DFT results

With rev-vdW-DF2, we obtain for Ge4SSe3 (Pm) (-3% biaxial strain in the (001) plane) an energy relative to the unstrained structure of 14.65 meV atom⁻¹ and a half-trace of the in-plane stress tensor (compression negative) of -3.619 GPa.
With PET-OMat-S (machine-learned potential), we obtain for Hf₄Co₇Ge₆ (Im3̄m, No. 229) (+2.4% (110) biaxial strain) an energy relative to the unstrained structure of 16.86 meV atom⁻¹ and a half-trace of the in-plane stress tensor (compression negative) of 7.587 GPa.
Calculations on GeBi₃SbS₇ (P3m1, No. 156) (-2% (0001) biaxial strain) with DFT (LDA) yield an energy relative to the unstrained structure of 6.548 meV atom⁻¹ and a half-trace of the in-plane stress tensor (compression negative) of -2.313 GPa.
Calculations on Cd4SSe2Te (P3m1) (-2% biaxial strain in the (0001) plane) with Stillinger-Weber (force field) yield an energy relative to the unstrained structure of 7.374 meV atom⁻¹ and a half-trace of the in-plane stress tensor (compression negative) of -2.163 GPa.
With PET-OMat-S (machine-learned potential), we obtain for Mg₂Ag₃In₃ (P6̄m2, No. 187) (+1.2% (0001) biaxial strain) an energy relative to the unstrained structure of 0.966 meV atom⁻¹ and a half-trace of the in-plane stress tensor (compression negative) of 0.597 GPa.
Calculations on SrTiO3 (Imma) (-1.5% uniaxial strain along [100], other dimensions held) with CHGNet 0.3.0 (machine-learned potential) yield an energy relative to the unstrained structure of 2.332 meV atom⁻¹ and a uniaxial stress (+ tensile, − compressive) of -4.132 GPa.
With MACE-MPA-0 (machine-learned potential), we obtain for linnaeite (tricobalt tetrasulfide) (biaxially strained by +1.5% in the (001) plane, cell otherwise fixed) an energy relative to the unstrained structure of 5.483 meV atom⁻¹ and a half-trace of the in-plane stress tensor (compression negative) of 3.910 GPa.
With DFT (LDA), we obtain for double perovskite Ca₂TiSiO₆ (uniaxial strain ε = +2.4% along [001]) an energy relative to the unstrained structure of 5.664 meV atom⁻¹ and a uniaxial stress (+ tensile, − compressive) of 7.487 GPa.
Calculations on TaNb₅Mo₆Al₄ (C2, No. 5) (biaxially strained by +2.4% in the (001) plane, cell otherwise fixed) with SevenNet-l3i5 (machine-learned potential) yield an energy relative to the unstrained structure of 24.66 meV atom⁻¹ and a half-trace of the in-plane stress tensor (compression negative) of 9.502 GPa.
With Stillinger-Weber (force field), we obtain for 4H-ZnS (P63mc) (-2.25% biaxial strain in the (0001) plane) an energy relative to the unstrained structure of 8.619 meV atom⁻¹ and a half-trace of the in-plane stress tensor (compression negative) of -3.665 GPa.
With rigid-ion Morse (force field), we obtain for Ba₃ZrTi₂O₉ (P4/mmm, No. 123) (-3.6% (001) biaxial strain) an energy relative to the unstrained structure of 36.90 meV atom⁻¹ and a half-trace of the in-plane stress tensor (compression negative) of -13.02 GPa.
With DFT (LDA), we obtain for Hg₇SeSTe₅ (Cm, No. 8) (+0.75% (001) biaxial strain) an energy relative to the unstrained structure of 0.835 meV atom⁻¹ and a half-trace of the in-plane stress tensor (compression negative) of 0.581 GPa.
Calculations on SnGeSi₁₄ (P4̄2m, No. 111) (uniaxial strain ∥ [100]: -4.5%, transverse dimensions constant) with GFN1-xTB (tight binding) yield an energy relative to the unstrained structure of 18.67 meV atom⁻¹ and a uniaxial stress (+ tensile, − compressive) of -6.033 GPa.
Calculations on Sn₃GeTe₃Se (R3m, No. 160) (-3% (0001) biaxial strain) with PET-OMat-S (machine-learned potential) yield an energy relative to the unstrained structure of 6.831 meV atom⁻¹ and a half-trace of the in-plane stress tensor (compression negative) of -1.204 GPa.
With SevenNet-l3i5 (machine-learned potential), we obtain for PtAgCuAl (Pmmm, No. 47) (uniaxial strain ∥ [010]: +1.6%, transverse dimensions constant) an energy relative to the unstrained structure of 2.454 meV atom⁻¹ and a uniaxial stress (+ tensile, − compressive) of 3.284 GPa.
Calculations on Tl₄Ga₄SSe₇ (Pm, No. 6) (+3% (001) biaxial strain) with rev-vdW-DF2 yield an energy relative to the unstrained structure of 9.947 meV atom⁻¹ and a half-trace of the in-plane stress tensor (compression negative) of 1.868 GPa.
Calculations on double perovskite Cs₂AgInF₆ (uniaxial strain ε = +3% along [001]) with MACE-MPA-0 (machine-learned potential) yield an energy relative to the unstrained structure of 0.832 meV atom⁻¹ and a uniaxial stress (+ tensile, − compressive) of 0.442 GPa.
With bond-order (force field), we obtain for CdZnTe₂ (P3m1, No. 156) (uniaxial strain ε = +0.75% along [112̄0]) an energy relative to the unstrained structure of 0.312 meV atom⁻¹ and a uniaxial stress (+ tensile, − compressive) of 0.401 GPa.
With DFT-PBEsol, we obtain for Sr2MgWO6 (I4/m) (+1.6% uniaxial strain along [001]) an energy relative to the unstrained structure of 1.736 meV atom⁻¹ and a uniaxial stress (+ tensile, − compressive) of 2.929 GPa.
With SevenNet-0 (machine-learned potential), we obtain for Nb2WCN2 (P3m1) (+1.6% uniaxial strain along [0001], other dimensions held) an energy relative to the unstrained structure of 4.743 meV atom⁻¹ and a uniaxial stress (+ tensile, − compressive) of 8.560 GPa.
Calculations on a sheet of GeSb2Se4 (+2% uniaxial strain in its plane, at right angles to a shortest lattice vector) with DFT (LDA) yield an energy relative to the unstrained structure of 2.193 meV atom⁻¹ and a σ2D (uniaxial, tensile positive) of 1.675 N/m.
With SevenNet-0 (machine-learned potential), we obtain for RuCo₅ (P2/m, No. 10) (uniaxial strain ε = +1% along [010]) an energy relative to the unstrained structure of 0.480 meV atom⁻¹ and a uniaxial stress (+ tensile, − compressive) of 1.330 GPa.
With DFT-PBE, we obtain for rock-salt lithium fluoride (+1% (001) biaxial strain) an energy relative to the unstrained structure of 0.533 meV atom⁻¹ and a half-trace of the in-plane stress tensor (compression negative) of 1.155 GPa.
With DFT-PBEsol, we obtain for WGeSi₂O₈ (C2/m, No. 12) (uniaxial strain ε = +1% along [010]) an energy relative to the unstrained structure of 1.074 meV atom⁻¹ and a uniaxial stress (+ tensile, − compressive) of 4.014 GPa.